Simulation summary

LuInN2 (I41/amd) | DFT-r2SCAN (remark: without LO-TO splitting) | highest zone-center phonon: 512 cm⁻¹